First-principles data

Calculations on Ni2CoFe (No. 59) with PBEsol yield an average current spin polarisation with electron–phonon scattering alone of 84 %, a largest phonon-limited transport spin polarisation along any direction of 89 %, an absolute value of the average spin polarisation of the phonon-limited current of 84 % and an electron-phonon resistivity at 300 K along the direction of highest conductivity of 2.33 μΩ·cm.
Calculations on Ir8Mn (No. 139) with PBEsol yield an average current spin polarisation with electron–phonon scattering alone of 19 %, a largest phonon-limited transport spin polarisation along any direction of 24 %, an absolute value of the average spin polarisation of the phonon-limited current of 19 % and an electron-phonon resistivity at 300 K along the direction of highest conductivity of 11.48 μΩ·cm.
With PBEsol, we obtain for Co4FeMn3 (No. 123) an average current spin polarisation with electron–phonon scattering alone of 17 %, a largest phonon-limited transport spin polarisation along any direction of 25 %, an absolute value of the average spin polarisation of the phonon-limited current of 17 % and an electron-phonon resistivity at 300 K along the direction of highest conductivity of 10.94 μΩ·cm.
Calculations on Ni6FeMn (No. 123) with PBEsol yield an average current spin polarisation with electron–phonon scattering alone of 86 %, a largest phonon-limited transport spin polarisation along any direction of 88 %, an absolute value of the average spin polarisation of the phonon-limited current of 86 % and an electron-phonon resistivity at 300 K along the direction of highest conductivity of 5.91 μΩ·cm.